| Formula | Space group | System | Method | Remark | Result |
|---|---|---|---|---|---|
| Au1 Ca1 Sb1 | P63mc | (11-20) face, 4.6 Å thick layer | rVV10 | - | electron affinity χ 3.63 eV |
| Al5 Fe2 Ti1 | I4/mmm | - | EAM (force field) | - | atomic volume 15.8 Å^3/atom |
| In5Ga2Sb7 | I-4m2 | Si substituting for Sb (site 3 of 4), 1 in 14 | HSE06 | doubtful: the k-mesh, or the interpolation on it, may be too coarse | energy of substitution 1.42 eV |
| TaMoS3Se | P3m1 | Sb substituting for Se (next to 3 Ta), 1 in 6 | SevenNet-l3i5 (machine-learned potential) | doubtful: it includes the strain energy of another functional's geometry | energy of substitution 1.05 eV |